DFT results

| Crystal | Space group | System | Theory | Remark | Result |
|---|---|---|---|---|---|
| NiB | Cmcm | (001) surface, 7.4 Å film | GGA-PBE | - | density of states within about 0.2 eV of the Fermi level 0.332 states/eV per atom |
| ScSe | - | (110) film, about 12 Å thick, with S for the outermost Se | DFT-LDA | - | density of states within about 0.2 eV of the Fermi level 0.598 states/eV per atom |
| CoNi2Cu2 | I4/mmm | (110) surface, 5.2 Å film | GGA-PBEsol | doubtful | density of states within about 0.2 eV of the Fermi level 1.449 states/eV per atom |
| B2 FeRh | Pm-3m | (110) surface, 12.8 Å film | GGA-PBE | doubtful | density of states within about 0.2 eV of the Fermi level 0.841 states/eV per atom |
| TiCo(110) surface | Pm-3m, No. 221 | 10.4 Å thick film | GGA-PBEsol | - | density of states within about 0.2 eV of the Fermi level 0.888 states/eV per atom; largest spin moment on one atom 0.105 μB |
| inverse Heusler Mn2RuSi | F-43m | (110) surface, 8.1 Å film | GGA-PBEsol | doubtful | density of states within about 0.2 eV of the Fermi level 0.922 states/eV per atom; spin polarisation near the Fermi level 16.38 %; largest spin moment on one atom 2.659 μB |
| NiPt(11-20) surface | P-6m2, No. 187 | 6.7 Å thick film | AM05 | - | density of states within about 0.2 eV of the Fermi level 1.714 states/eV per atom; spin polarisation near the Fermi level -53.52 %; largest spin moment on one atom 0.820 μB |
| IrNiSi2(100) surface | Pmn21, No. 31 | 3.5 Å thick film | GGA-PBE | - | density of states within about 0.2 eV of the Fermi level 0.708 states/eV per atom |
| TaRuCoAl | P4mm, No. 99 | - | GGA-PBE | - | density of states within about 0.2 eV of the Fermi level 0.565 states/eV per atom; mean Fermi velocity 2.820 10⁵ m/s |
| B2 HfOs(110) surface | - | 4.6 Å thick film | PW91 | doubtful | density of states within about 0.2 eV of the Fermi level 0.602 states/eV per atom |
| AlB2-type ScB2 | - | - | SCAN | - | density of states within about 0.2 eV of the Fermi level 0.277 states/eV per atom; mean Fermi velocity 6.296 10⁵ m/s |
| CrMo3C2N2(11-20) surface | P-6m2, No. 187 | 7.1 Å thick film | DFT-LDA | doubtful | density of states within about 0.2 eV of the Fermi level 0.583 states/eV per atom |
| CuSnO2 | P4mm, No. 99 | nanosheet, 1-layer-thick film | PBEsol+U | doubtful | density of states within about 0.2 eV of the Fermi level 0.279 states/eV per atom |
| Cu2STe | P4mm | - | PBE+D3 | - | density of states within about 0.2 eV of the Fermi level 0.609 states/eV per atom; mean Fermi velocity 4.443 10⁵ m/s |
| ordered W0.5Mo0.5B2(11-20) surface | R3m, No. 160 | 7.5 Å thick film | GGA-PBEsol | - | density of states within about 0.2 eV of the Fermi level 0.441 states/eV per atom |
| Pd2Si | P-62m | (10-10) surface, 16.8 Å film | GGA-PBEsol | - | density of states within about 0.2 eV of the Fermi level 0.229 states/eV per atom |
| NbVC(11-20) surface | P3m1, No. 156 | 6.0 Å thick film | GGA-PBEsol | - | density of states within about 0.2 eV of the Fermi level 0.979 states/eV per atom |
| Cu3Al2 | C2/m, No. 12 | - | GGA-PBE | - | density of states within about 0.2 eV of the Fermi level 0.250 states/eV per atom |
| L12 TiNi3(111) surface | - | 6.2 Å thick film | r2SCAN+rVV10 | - | density of states within about 0.2 eV of the Fermi level 0.925 states/eV per atom |
| Rh | - | (110)-oriented film, approximately 8 Å thick, with Fe on the outermost Rh sites | DFT-LDA | - | density of states within about 0.2 eV of the Fermi level 1.457 states/eV per atom; spin polarisation near the Fermi level -11.95 %; largest spin moment on one atom 2.915 μB |
| FePtNi2 | Pmmm, No. 47 | - | r²SCAN | - | density of states within about 0.2 eV of the Fermi level 0.773 states/eV per atom; mean Fermi velocity 3.403 10⁵ m/s; spin polarisation near the Fermi level -58.41 %; largest spin moment on one atom 3.136 μB |
| Ta2Nb2Mo2C3(001) surface | C2/m, No. 12 | 20.9 Å thick film | GGA-PBE | - | density of states within about 0.2 eV of the Fermi level 0.474 states/eV per atom |
| W2Mo(10-10) surface | P-3m1, No. 164 | 3.8 Å thick film | DFT-LDA | - | density of states within about 0.2 eV of the Fermi level 1.037 states/eV per atom |
| CoAuSi2(100) surface | Pmn21, No. 31 | 5.2 Å thick film | r²SCAN | - | density of states within about 0.2 eV of the Fermi level 0.444 states/eV per atom |
| ordered Cd0.5Zn0.5 | P-6m2, No. 187 | - | GGA-PBE | - | density of states within about 0.2 eV of the Fermi level 0.313 states/eV per atom; mean Fermi velocity 12.00 10⁵ m/s |
| VW(010) surface | Cmmm, No. 65 | 11.0 Å thick film | DFT-LDA | - | density of states within about 0.2 eV of the Fermi level 0.879 states/eV per atom |
| MoC(10-10) surface | P63/mmc, No. 194 | 7.5 Å thick film | GGA-PBEsol | - | density of states within about 0.2 eV of the Fermi level 0.395 states/eV per atom |
| MnP-type PtGe(001) surface | Pnma, No. 62 | 6.1 Å thick film | r²SCAN | - | density of states within about 0.2 eV of the Fermi level 0.462 states/eV per atom |
| Ta2WCN2(010) surface | Amm2, No. 38 | 9.2 Å thick film | GGA-PBE | - | density of states within about 0.2 eV of the Fermi level 0.570 states/eV per atom |
| MoGeSi | I4mm | (110) surface, 7.0 Å film | revPBE | - | density of states within about 0.2 eV of the Fermi level 0.704 states/eV per atom |
| CoAl | - | (110) film, about 10 Å thick, with Ti for the outermost Al | GGA-PBEsol | - | density of states within about 0.2 eV of the Fermi level 0.876 states/eV per atom |
| TaNbAsP | Imm2, No. 44 | - | GGA-PBEsol | - | density of states within about 0.2 eV of the Fermi level 0.172 states/eV per atom |